First-principles data

- InGaAl2O6 [R3]: PBE+D3 energy of mixing from GaAlO3 and InAlO3 in the R3c structure 16.64 meV/atom